DFT results

* CF3CHO adsorbed on Ir(111): r2SCAN+rVV10//rev-vdW-DF2 (remark: the same calculation in rev-vdW-DF2 missed its lab check) adsorption energy (negative if bound) -1.50 eV, formation energy (against H2O(g), CH4(g), HF(g) and H2(g)) 3.67 eV
* CHF3 on β-Si3N4(0001) with 6.0 F and 6.0 NH per nm², adsorbed without dissociation, 0.67/nm²: RPBE-D3//r2SCAN+rVV10 (remark: not checked against measurements) adsorption energy (negative if bound) -0.20 eV
* Hf(OMe)4 adsorbed on α-cristobalite SiO2(101) with 4.9 single silanols per nm², adsorbed without dissociation, 0.61/nm²: ωB97M-V//r2SCAN+rVV10 (remark: the same calculation in r2SCAN+rVV10 missed its lab check; counts from the monomer, though the vapour can be largely dimers) adsorption energy (negative if bound) -1.54 eV
* SiMe3(OMe) adsorbed on amorphous Al2O3 with 7.2 OH per nm², adsorbed without dissociation, 0.90/nm²: rev-vdW-DF2//r2SCAN+rVV10 (remark: not checked against measurements; one small patch, and a learned potential made the glass; the surface is metastable, as it has a lower form) adsorption energy (negative if bound) -1.05 eV
* atomic oxygen on the bare Cu(111) surface, θ = 1.14 nm⁻²: rev-vdW-DF2 (remark: the same calculation in r2SCAN+rVV10 missed its lab check) adsorption energy (negative if bound) -4.83 eV, adsorption energy (against half a free O2 molecule) -1.75 eV
* Ni(acac)2 adsorbed on Al/Ni-terminated NiAl(110) precovered with 1.8 acac per nm², 1.64 nm² cell, acac: acetylacetonate: r2SCAN+rVV10//rev-vdW-DF2 (remark: the same calculation in rev-vdW-DF2 missed its lab check on clean surfaces) adsorption energy (negative if bound) -2.18 eV, change in adsorption energy from the clean surface (positive if weaker) 0.17 eV
* SiHMe3 adsorbed on a free sheet of graphene, coverage 0.77 per nm², intact: RPBE-D3//r2SCAN+rVV10 (remark: not checked against measurements) adsorption energy (negative if bound) -0.36 eV
* H2O adsorbate on a clean In0.5Ga0.5As(110) substrate, adsorbed without dissociation, 0.69/nm²: r2SCAN+rVV10 (remark: this method missed its lab check; the alloy is an ordered stand-in) adsorption energy (negative if bound) -0.92 eV
* atomic O adsorbed on bare tetragonal W2N(001), of the β-Mo2N type, coverage 0.68 per nm²: vdW-DF2 (remark: the same calculation in r2SCAN+rVV10 missed its lab check; the clean slab has a lower form in this method; the surface is metastable, as it has a lower form) adsorption energy (negative if bound) -6.74 eV, adsorption energy (against half a free O2 molecule) -4.04 eV
* SiHI3 surface species on a Mo5Si3(110) slab with silicon termination: optB88-vdW//rev-vdW-DF2 (remark: the same calculation in rev-vdW-DF2 missed its lab check) adsorption energy (negative if bound) -0.92 eV, formation energy (against HI(g), SiH4(g) and H2(g)) -2.98 eV
* MoOCl3 on B-precovered Mo(110) (23.2 B/nm²), A = 1.12 nm²: optB88-vdW//rev-vdW-DF2 (remark: the same calculation in rev-vdW-DF2 missed its lab check on clean surfaces) adsorption energy (negative if bound) -3.18 eV
* MoOBr3 surface species on a Mo3Si(110) slab with silicon termination: rev-vdW-DF2 (remark: this method missed its lab check; some starts fell apart, so it may be short-lived) adsorption energy (negative if bound) -3.60 eV, formation energy (against Mo(s), HBr(g), H2O(g) and H2(g)) -4.29 eV
* WO2I adsorbed on W(110): r2SCAN+rVV10//rev-vdW-DF2 (remark: the same calculation in rev-vdW-DF2 missed its lab check; some starts fell apart, so it may be short-lived) adsorption energy (negative if bound) -5.89 eV, formation energy (against W(s), HI(g), H2O(g) and H2(g)) -3.87 eV
* surface-bound SiBr2Cl2 on (10-11)-oriented hexagonal MoSi2 with silicon termination: RPBE//rev-vdW-DF2 (remark: the same calculation in rev-vdW-DF2 missed its lab check) adsorption energy (negative if bound) 0.26 eV, formation energy (against HCl(g), SiH4(g), HBr(g) and H2(g)) -2.43 eV
* MoO2Cl2 adsorbed on hydroxylated bixbyite In2O3(111), with 3.4 bridging OH per nm², coverage 0.56 per nm², intact: rev-vdW-DF2//r2SCAN+rVV10 (remark: not checked against measurements; a bond of the surface opens) adsorption energy (negative if bound) -2.10 eV
* SiCl3OCH(CH2N(CH3)2)(CH3) adsorbed on Ni-terminated δ-Ni2Si(100) (axes b < a < c): r2SCAN+rVV10//rev-vdW-DF2 (remark: the same calculation in rev-vdW-DF2 missed its lab check) adsorption energy (negative if bound) -1.99 eV, formation energy (against CH4(g), NH3(g), H2O(g), SiH4(g), HCl(g) and H2(g)) -0.45 eV
* aniline adsorbed on amorphous HfO2 with 6.7 F per nm², adsorbed without dissociation, 0.84/nm²: ωB97M-V//r2SCAN+rVV10 (remark: not checked against measurements; one small patch, and a learned potential made the glass; the surface is metastable, as it has a lower form) adsorption energy (negative if bound) -1.71 eV
* SiCl2I2 adsorbed on Si-terminated PtSi(011) (axes b < a < c): rev-vdW-DF2 (remark: this method missed its lab check; a pose with a barely broken bond is lower; some starts fell apart, so it may be short-lived) adsorption energy (negative if bound) -0.59 eV, formation energy (against HCl(g), SiH4(g), HI(g) and H2(g)) -3.45 eV
* CH4 adsorbed on Si/Ti-terminated C54-TiSi2(131) (axes a < b < c): RPBE//rev-vdW-DF2 (remark: the same calculation in rev-vdW-DF2 missed its lab check) adsorption energy (negative if bound) -0.04 eV
* AlMe2Cl adsorbed on bare Si0.5Ge0.5(100), with buckled dimers (p(2×2)), coverage 0.82 per nm², intact: RPBE-D3//r2SCAN+rVV10 (remark: the same calculation in r2SCAN+rVV10 missed its lab check; one random arrangement of the alloy; counts from the monomer, though the vapour can be largely dimers; at best metastable, as a reacted form is lower in r2SCAN+rVV10) adsorption energy (negative if bound) -1.46 eV
* atomic nitrogen on an amorphous InGaZnO4 surface with 6.9 OH groups per nm², θ = 0.86 nm⁻²: HSE06-D3//r2SCAN+rVV10 (remark: not checked against measurements; one small patch, and a learned potential made the glass; the surface is metastable, as it has a lower form; a bond of the surface opens) adsorption energy (negative if bound) -1.81 eV, adsorption energy (against half a free N2 molecule) 3.10 eV
* atomic chlorine adsorbed on TiN(100) exposing both N and Ti atoms: rev-vdW-DF2 (remark: this method missed its lab check) adsorption energy (negative if bound) -3.96 eV, formation energy (against HCl(g) and H2(g)) -1.68 eV
* EtCOOH adsorbed on Si(100)-(2×1), with one H on each dimer atom, adsorbed without dissociation, 0.85/nm²: rev-vdW-DF2//r2SCAN+rVV10 (remark: not checked against measurements; at best metastable, as a reacted form is lower in r2SCAN+rVV10) adsorption energy (negative if bound) -0.34 eV
* Hdmap adsorbed on Si-terminated NiSi2(111), Hdmap: 1-dimethylamino-2-propanol: r2SCAN+rVV10//rev-vdW-DF2 (remark: the same calculation in rev-vdW-DF2 missed its lab check) adsorption energy (negative if bound) -1.23 eV, formation energy (against CH4(g), H2O(g), NH3(g) and H2(g)) 3.85 eV
* CH3CN on Ni(111): optB88-vdW//rev-vdW-DF2 (remark: the same calculation in rev-vdW-DF2 missed its lab check) adsorption energy (negative if bound) -1.47 eV, formation energy (against CH4(g), NH3(g) and H2(g)) 1.83 eV
* EtOH adsorbed on GaN(0001), with OH on three in four of the top Ga atoms and H2O on the rest, adsorbed without dissociation, 0.95/nm²: r2SCAN+rVV10 (remark: not checked against measurements; the slab has an unscreened polarization field; the surface is metastable, as it has a lower form) adsorption energy (negative if bound) -0.79 eV
* Hf(OEt)4 adsorbed on Ru(0001), with a full layer of H in fcc hollows, adsorbed without dissociation, 0.63/nm²: rev-vdW-DF2 (remark: not checked against measurements; counts from the monomer, though the vapour can be largely dimers; at best metastable, as a reacted form is lower in r2SCAN+rVV10) adsorption energy (negative if bound) -0.86 eV
* AlMe2Cl adsorbed on bare monoclinic WO3(001), adsorbed without dissociation, 0.92/nm²: HSE06-D3//r2SCAN+rVV10 (remark: not checked against measurements; counts from the monomer, though the vapour can be largely dimers; at best metastable, as a reacted form is lower in r2SCAN+rVV10) adsorption energy (negative if bound) -1.58 eV
* Al(NMe2)3 adsorbed on bare Rh(111), adsorbed without dissociation, 1.01/nm²: r2SCAN+rVV10 (remark: this method missed its lab check; counts from the monomer, though the vapour can be largely dimers) adsorption energy (negative if bound) -3.85 eV
* NH2 adsorbed on hydroxylated hexagonal La2O3(0001), with 10.0 OH per nm², coverage 0.83 per nm², intact: ωB97M-V//r2SCAN+rVV10 (remark: not checked against measurements; one of several forms of this termination; the surface is metastable, as it has a lower form) adsorption energy (negative if bound) -0.51 eV
* CH3OH surface species on a NbSi2(10-12) slab with silicon termination: RPBE//rev-vdW-DF2 (remark: the same calculation in rev-vdW-DF2 missed its lab check) adsorption energy (negative if bound) -0.07 eV, formation energy (against CH4(g), H2O(g) and H2(g)) 1.21 eV
* ZrCp(NMe2)3 adsorbed on bare InP(110), coverage 0.68 per nm², intact: rev-vdW-DF2//r2SCAN+rVV10 (remark: the same calculation in r2SCAN+rVV10 missed its lab check) adsorption energy (negative if bound) -1.20 eV